DFT results

According to r2SCAN+SOC, Ba on the Sr site in SrZn4Si3 (P4/mmm, tetragonal) (1 out of 4) has an electronic DOS in a window of about ±0.4 eV centered on the Fermi energy of 0.206 states/eV per atom.
At the HISS level, the (010) surface of Sr5Si4 (C2/m, monoclinic) (thickness t = 4.8 Å) (remark: doubtful: it includes the strain energy of another functional's geometry) shows a surface formation energy of 0.7 J m⁻².
At the HISS level, the (010) surface of Ba3MoO6 (C2/m, monoclinic) (thickness t = 9.1 Å) (remark: doubtful: the cells may differ in a second way, such as a distortion that only some of them made, so their differences needn't come from the stated change) shows a computed direct gap E_g,dir of 3.634 eV.
At the PET-OMAD-S (machine-learned potential) level, B on the Si site (site 1 of 2) in Ta2MoSi2C5 (P3m1, trigonal) (1 out of 8) shows a substitution energy E_sub of 1.9 eV.
According to DD-r2SCANH, ThOHCl (R-3m, rhombohedral) has a computed largest spacing between adjacent energy levels near the Fermi level of 6.208 eV and a computed E_gap (HOMO-LUMO) of 6.208 eV.
According to HSE06 hybrid DFT, the (100) surface of Cd2HgSSe2 (I-4m2) (8.5 Å film) has a computed direct gap E_g,dir of 1.823 eV.
According to r2SCAN-L, Nb3C2 (P4/mbm, tetragonal) has a computed E_g of 0.0 eV.
According to r2SCAN meta-GGA, Zr5Ru (C2/m, monoclinic) has a V/N of 21 Å³/atom.
According to DFT (PBEsol), Cl substituting for Te (site 1 of 2) in La4AsTe3 (I4/mmm) (8.33% Cl) has an electronic DOS in a window of about ±0.4 eV centered on the Fermi energy of 0.569 states/eV per atom.
At the PBEsol+D3(BJ) level, the (010) surface of HgZn3Te4 (Cm, monoclinic) (thickness t = 4.4 Å) shows a CBM depth below vacuum of 3.0 eV.
According to N12-SX, Cd on the In site (site 1 of 2) in CsLaIn2I6 (R3, rhombohedral) (25% Cd doping) has a computed largest spacing between adjacent energy levels near the Fermi level of 1.194 eV, a computed E_gap (HOMO-LUMO) of 0.616 eV, a net spin magnetisation per cell of 1 Bohr magnetons and a largest single-site spin moment (m_max) of 0.331 Bohr magnetons.
According to HSE06 hybrid DFT, the (010) surface of Ba2SiO2S2 (P21/m) (6.1 Å film) has a computed E_g of 4.2 eV.
At the r2SCAN meta-GGA level, the (100) surface of La4Cu2O (I4/mmm, tetragonal) (thickness t = 7.4 Å) shows a surface formation energy of 0.9 J m⁻².
According to PBEsol+SOC, the (100) surface of TaRh (Pmma, orthorhombic) (thickness t = 13.6 Å) has a work function of 4.5 eV.
According to HSE06 hybrid DFT, a neutral Mg vacancy defect in MgMn2Cl6 (C2/m, monoclinic) (36-atom simulation cell, with respect to the elemental phases) (remark: not the ground state; doubtful: it includes the strain energy of another functional's geometry) has an E_f of 6.6 eV.
At the r2SCAN meta-GGA level, the (101) surface of Fe4CoSi (P4/mmm, tetragonal) (thickness t = 10.6 Å) shows a work function of 4.0 eV.
At the HSE06 hybrid DFT level, the (110) surface of Ta2WCu (P4/mmm, tetragonal) (thickness t = 6.9 Å) shows a computed E_g of 0.0 eV.
At the r2SCAN+D4 level, the (001) surface of Li2O (P42/mnm, tetragonal) (thickness t = 10.7 Å) shows a CBM depth below vacuum of 1.4 eV.
According to DFT (PBEsol), neutral Zn on the Cu site in BaCuZnAl (R3m, rhombohedral) (32-atom simulation cell, with respect to the elemental phases) has an E_f of 0.1 eV.
At the WC level, the (11-20) surface of CsIBr2 (R-3m, rhombohedral) (thickness t = 16.1 Å) shows a computed direct gap E_g,dir of 2.005 eV.
At the DFT-LDA level, K3TiCl6 (R-3, rhombohedral) shows a computed E_g of 0.0 eV.
At the r2SCAN meta-GGA level, Fe substituting for Ti in Ti3NbN4 (Pm-3m) (1 in 12) shows a lattice constant a of 4.285 Å, a mean dopant–neighbour distance over the 6 closest atoms of 2.168 Å and a relative variation of the volume per atom of -0.052 %.
At the r2SCAN+rVV10 level, the (110) surface of ScIrGa2 (Cmcm, orthorhombic) (thickness t = 7.7 Å) shows an electronic DOS in a window of about ±0.2 eV centered on the Fermi energy of 0.563 states/eV per atom.
At the DFT (PBEsol) level, a neutral F interstitial in LuCu2O4 (I41/a, tetragonal) (28-atom host supercell) shows an electronic DOS in a window of about ±0.4 eV centered on the Fermi energy of 0.354 states/eV per atom, a spin polarization around the Fermi energy of 16.83 %, a net spin magnetisation per cell of 2.102 Bohr magnetons and a largest single-site spin moment (m_max) of 0.218 Bohr magnetons.